Calculated properties

Formula	Symmetry	Case	Method	Remark	E_f [eV]
theta-Al2O3	C2/m	neutral O vacancy (site 2 of 3), 30-atom cell, O-rich	MACE-MPA-0+D3(BJ) (machine-learned potential)	-	8.10
Hf2CS	R-3m	neutral H interstitial, 28-atom cell, from the pure elements	LDA	doubtful: it includes the strain energy of another functional's geometry	0.55
In6PAs3Sb2	P3m1	neutral In vacancy (site 5 of 6), 36-atom cell, from the pure elements	PBE+D3(BJ)	doubtful: it includes the strain energy of another functional's geometry	3.04
LiB2C4	Cmmm	neutral C-on-B antisite, 28-atom cell, from the pure elements	PET-OMAD-S (machine-learned potential)	-	-1.12
WMo3Se3Te5	P3m1	neutral Se vacancy (site 3 of 3), 36-atom cell, from the pure elements	rev-vdW-DF2	-	3.17
SRO	Cmcm, no. 63	neutral vacancy on the O sublattice (V_O) (4-fold site), 30-atom host supercell, chemical potentials taken from the elemental phases	MACE-MPA-0 (machine-learned potential)	-	3.72
CaZrNb2O8	C2	neutral O vacancy (site 1 of 4), 24-atom cell, from the pure elements	SevenNet-0 (machine-learned potential)	-	5.41
Sc₃TiN₄	Pm-3m, no. 221	neutral vacancy on the Ti sublattice (V_Ti), 32-atom host supercell, chemical potentials taken from the elemental phases	PET-OMat-S (machine-learned potential)	-	3.94
ordered AlP₀.₃₇₅As₀.₆₂₅	Cm, no. 8	neutral vacancy on the Al sublattice (V_Al) (site 1 of 8), 32-atom host supercell, chemical potentials taken from the elemental phases	PBE+D3(BJ)	doubtful: it includes the strain energy of another functional's geometry	4.10
Ge4SSe2Te	Pm	neutral Te-on-Se antisite (site 2 of 2), 32-atom cell, from the pure elements	PET-OMAD-S (machine-learned potential)	doubtful: it includes the strain energy of another functional's geometry	0.33
InAl₅Sb₆	C222, no. 21	neutral Al interstitial (Alᵢ), 24-atom host supercell, chemical potentials taken from the elemental phases	PBEsol	-	2.03
Ca₄Hf₃ZrS₁₂	Pm, no. 6	neutral vacancy on the S sublattice (V_S) (site 10 of 12), 40-atom host supercell, chemical potentials taken from the elemental phases	PET-OMat-S+D3(BJ) (machine-learned potential)	-	3.71